crystal  system  method  remark  O K-edge XANES onset energy at σ = 0.25 Mb [eV]  O K-edge absorption centroid position in the 528–548 eV window [eV]  O K-edge NEXAFS peak position (1st of 3) [eV]  photon energy of O K-edge absorption peak 2 of 3 [eV]  energy position of peak 3 of 3 in the O K-edge absorption spectrum [eV]
reduced-density amorphous InGaZnO4 (ρ = 4.75 g cm⁻³)  O atom (neighbours Ga at 1.86 Å (which has 4 O), Zn at 2.04 Å (4 O), Zn at 2.12 Å (4 O), In at 2.34 Å (6 O)), melt-quench model no. 8, without defects, 1 eV smearing, energy calibration from the experimental ZnO peak position  LAK with a full core hole on r2SCAN geometries  such values missed their lab check; a learned potential made the glass  531.47  538.53  533.0  536.7  542.6